First-principles data

crystal & space group & functional & result \\
\hline
KTlSe3 & Cmc21 & r²SCAN + SOC & valence-band spin splitting 14 meV; CB spin splitting 160 meV \\
TlCO3 & R-3 & r²SCAN + SOC & valence-band spin splitting 0.00 meV; spin-splitting coefficient αVB 0.00 eV Å; CB spin splitting 0.00 meV; k-linear conduction-band spin-splitting coefficient 0.00 eV Å \\
thallium hexachloroplatinate & Fm-3m, #225 & r²SCAN + SOC & valence-band spin splitting 0.00 meV; spin-splitting coefficient αVB 0.00 eV Å; CB spin splitting 0.00 meV; k-linear conduction-band spin-splitting coefficient 0.00 eV Å \\
cesium strontium yttrium bromide (CsSrYBr6) & P-31c, #163 & r²SCAN + SOC & valence-band spin splitting 0.00 meV; spin-splitting coefficient αVB 0.00 eV Å; CB spin splitting 0.00 meV; k-linear conduction-band spin-splitting coefficient 0.00 eV Å \\